First-principles data

Ti(HN(CH3)2)(NH) adsorbed on N/Ti-terminated TiN(100) was studied in rev-vdW-DF2 (remark: this method missed its lab check), where its formation energy ΔEf with respect to solid titanium and gaseous CH4, NH3 and H2 equals 1.12 eV.